Calculated properties

β-ZrF4(100) with one added ZrF4 unit, reaction ZrCl3* + F* + HCl(g) → ZrCl4* + HF(g) at the added Zr atom (originally bonded to 6 F), 1.54 nm² cell / r2SCAN+rVV10 (remark: not checked against measurements; a state may be metastable) / energy change on ligand uptake 0.53 eV
gas-phase reaction Te(nPr)Cl → TeCl + nPr / CCSD(T)//PBE0-D3(BJ) (remark: spin-orbit coupling is treated only roughly) / bond dissociation enthalpy at 298 K 221.9 kJ/mol
ZnSe, Zr$_{\mathrm{Zn}}$ center / r2SCAN with HSE06 band edges (remark: a further charge may be stable) / max. stable charge state q 2 e / lowest stable net charge 0.00 e
orthorhombic NaSi$_{6}$ in No. 63, r2SCAN structure, axes a < b < c / LAK / a-axis ρ₀λ figure of merit in the constant-mean-free-path approximation 13.1 ×10⁻¹⁶ Ω m² / (ρ₀λ)_b, constant mean free path 58.8 ×10⁻¹⁶ Ω m² / resistivity–mean free path product for transport along c, constant-λ approximation 27.9 ×10⁻¹⁶ Ω m² / resistivity-mean free path product ρλ in the constant-λ approximation (from the orientationally averaged conductivity) 23.2 ×10⁻¹⁶ Ω m²
Si(100)-(2×1), with one F on each dimer atom, etch step (*Si)2(*SiF)Si• + SF6(g) → (*Si)2(*SiF)SiF + SF5(g) (the dangling bond taking F from SF6), 1.18 nm² cell / rev-vdW-DF2//r2SCAN+rVV10 (remark: not checked against measurements; its electronic state is in doubt) / ΔE from separated reactants to adsorbed products, prior to desorption -1.74 eV / product desorption energy 0.23 eV
gas-phase reaction PH2(tBu) → PH3 + Me2C=CH2 / transition-state theory on PBE0-D3(BJ) (remark: not checked against measurements) / log10 of the high-pressure-limit unimolecular rate constant k∞ in s⁻¹ at 200 °C -15.2 / log10 of the high-pressure-limit unimolecular rate constant k∞ in s⁻¹ at 300 °C -10.1 / log10 of the high-pressure-limit unimolecular rate constant k∞ in s⁻¹ at 400 °C -6.5
monoclinic InGaZnO$_{4}$ in No. 10, V$_{\mathrm{In}}$ center, Ga and Zn ordered in rows, charge -1, spin 1, on the In site with 6 O at a mean 2.19 Å, about C2h symmetry, nucleus: In with 6 O at 2.15 to 2.21 Å, 3.82 Å from the atom with the most spin, mean of 2 alike / PBEsol on HSE06 geometries (remark: this charge is never the stable one) / quadrupolar coupling constant C$_{Q}$ of ¹¹⁵In 142 MHz / ∫(ρ↑ − ρ↓) dV over the atom's Voronoi cell 0.000 electrons
aqueous-phase ligand substitution [Sn(H$_{2}$O)$_{5}$]²⁺ + C$_{3}$H$_{3}$N$_{2}$⁻ → [Sn(C$_{3}$H$_{4}$N$_{2}$)(OH)(H$_{2}$O)$_{2}$]⁺ + 2 H$_{2}$O, ligand, in any protonation state: pyrazole / PBE0-D3(BJ)/SMD//B3LYP-D4 with no outer waters (remark: the same calculation in ωB97M-V/SMD missed its lab check; the method's mean absolute error on like measurements is 8.8 log units) / log10 K$_{assoc}$ at T = 25 °C 23.5
the reaction star-C4* → CCC* + C* on Al/Rh-terminated RhAl(110), star-C4: three bare carbon atoms around a fourth / rev-vdW-DF2 (remark: this method missed its lab check) / transition-state energy relative to the adsorbed reactant 0.87 eV
lone In atom on a substrate-free h-BN monolayer having a single vacancy at an N site, at the transition state for passing through / r2SCAN+rVV10 / out-of-plane position relative to the sheet centre plane -0.26 angstrom / Bader charge of In 0.92 e / local magnetic moment on the In atom from Hirshfeld partitioning 0.00 μ_B / total magnetization 0 μ_B / minimum In–N distance 2.04 angstrom / minimum In–B distance 2.13 angstrom
BH$_{3}$* → BH$_{2}$* + H* on Rh(211) / harmonic transition-state theory on rev-vdW-DF2 (remark: this method missed its lab check on barriers) / log10 of the forward rate constant in s⁻¹ at 200 °C 11.9 / log10 of the forward rate constant in s⁻¹ at 300 °C 12.2 / log10 of the forward rate constant in s⁻¹ at 400 °C 12.5 / common logarithm of the rate constant of the back reaction in s⁻¹ per site, at 300 °C and unit coverages 7.2 / reactive sticking coefficient at 300 °C (log10) 0.0
NH$_{2}$NH adsorbed on ethylbenzene-precovered Mo(110) (1.7 PhEt/nm²), 1.75 nm² cell, PhEt: ethylbenzene / optB88-vdW//rev-vdW-DF2 (remark: the same calculation in rev-vdW-DF2 missed its lab check on clean surfaces; the search may have missed a lower arrangement of the layer) / formation energy relative to NH$_{3}$(g) and H$_{2}$(g) -0.16 eV
In-on-B substitutional defect paired with a neighbouring H adatom in unsupported monolayer h-BN / dielectric-dependent range-separated hybrid r2SCAN (remark: such values missed their lab check) / (+/0) charge transition level above the VBM 0.90 eV / position of the +1/0 defect transition level relative to E$_{vac}$ -6.95 eV / (0/-) charge transition level above the VBM 4.25 eV / position of the 0/-1 defect transition level relative to E$_{vac}$ -3.59 eV
monoclinic HfO2 in P21/c, As on O's site, on the O site with 3 Hf neighbours at a mean 2.08 Å, net spin 0 μB at charge +7 and 1 μB at charge +6 / DD-r2SCAN (remark: it has rearranged away from the named sites; one charge is never the lowest (negative U); an unsure charge correction; one vibration describes it poorly; such values missed their lab check) / Huang–Rhys factor on the q = +7 potential energy surface, starting from the q = +6 structure 72 / effective phonon energy ħΩ in charge state +7, along the +7/+6 configuration coordinate 30 meV / Huang–Rhys factor on the q = +6 potential energy surface, starting from the q = +7 structure 89 / effective phonon energy ħΩ in charge state +6, along the +7/+6 configuration coordinate 25 meV
near-interfacial V_O in an amorphous Al$_{2}$O$_{3}$/SiO$_{2}$ bilayer, both layers amorphous, 1.4 Å into the amorphous SiO2 from interface 2, at a site bonded to 1 Al + 1 Si / HSE (remark: one site in one model; a metastable level; not converged with the cell's size; this method missed its lab check; includes rebonding) / vertical charge transition level above the VBM of amorphous Al$_{2}$O$_{3}$ (charge +1 → 0) 5.43 eV / Franck-Condon relaxation energy in charge state 0 after the vertical transition from +1 3.03 eV / vertical charge transition level above the VBM of amorphous Al$_{2}$O$_{3}$ (charge 0 → +1) 0.05 eV / Franck-Condon relaxation energy in charge state +1 after the vertical transition from 0 2.35 eV / mass-weighted atomic displacement on charge capture or emission, ΔQ (+1/0) 25.1 amu^½ Å
Ca-doped polar orthorhombic ZrO$_{2}$ (Pca2₁) with Ca on 3.12% of cation sites and charge-compensating vacancies on 1.56% of O sites, (001) film at -2% biaxial strain, one quasi-random Zr31CaO63 cell / r²SCAN (remark: not checked against measurements) / a 5.182 angstrom / unit-cell dimension along the b axis 4.974 angstrom / unit-cell dimension along the c axis 5.185 angstrom
wurtzite Al0.75Sc0.25N with In on 12.5% of the cation sites, stress-free, one quasi-random Al30Sc12In6N48 cell / DFT-LDA (remark: not checked against measurements) / a 3.244 angstrom / unit-cell dimension along the c axis 5.063 angstrom
the gas-phase dissociative electron attachment e⁻ + CrCl4 → CrCl3 + Cl⁻ / B2GP-PLYP-D3(BJ)//ωB97X-D3(BJ) (remark: not checked against measurements) / thermodynamic threshold (T = 0 K) -0.72 eV
gas-phase ion-pair formation e⁻ + InH(OMe)2 → In(OMe)2⁺ + H⁻ + e⁻ / PBE0-D3(BJ)//ωB97X-D3(BJ) (remark: not checked against measurements) / thermodynamic threshold (T = 0 K) 9.57 eV
gaseous MoO2ClBr, name: bromochlorodioxomolybdenum / binary-encounter-Bethe (BEB) theory on Hartree-Fock orbitals with an ωB97M-V threshold (remark: not checked against measurements; Hartree-Fock's electronic state may differ from DFT's) / peak electron-impact total ionization cross section (TICS) 12.2 Å² / electron energy E$_{max}$ at peak ionization cross section 81 eV
two-atom system of uncharged Zr and Mo in free space, lowest electronic state found, spin-unrestricted / scalar-relativistic r2SCAN (remark: spin-contaminated, so the true ground state's may differ) / net number of unpaired spins at a separation of 0.4 Å 0.00 / net number of unpaired spins at a separation of 0.45 Å 0.00 / net number of unpaired spins at a separation of 0.5 Å 0.00 / net number of unpaired spins at a separation of 2 Å 2
cubic Au in No. 225, brittle cleavage along a (111) sheet of In solutes occupying Au lattice sites, 3.39 In per nm² or 1 per 4 primitive cells of the plane, neutral cell, cut between atomic planes 2.38 Å apart / RPBE on rescaled r2SCAN geometries (remark: not checked against measurements) / change in rigid work of separation per In atom relative to the pure crystal -0.41 eV / ideal cleavage strength (rigid separation, estimated at the opening where the r2SCAN stress peaks) 7.80 GPa / relative change in cohesive strength vs. the pure crystal (estimated at the r2SCAN peak-stress separation) -20.1 %
single Co adatom on a MoTe$_{2}$ monolayer / r2SCAN+rVV10 / d$_{min}$(adatom–Te) at the saddle point of the lowest-energy hopping path 2.58 angstrom / saddle-point height over the outermost atom of the clean surface, lowest-energy hopping path 1.86 angstrom / Bader partial charge at the lowest-barrier hop's transition state 0.21 e / abs(μ$_{spin}$) on the adatom (Hirshfeld, easiest-hop saddle) 2.36 μ_B
asymmetric Σ5 (670)/(9-20) [001] tilt boundary in fcc aluminum / r²SCAN (remark: not checked against measurements) / interfacial work of separation 1.64 J m-2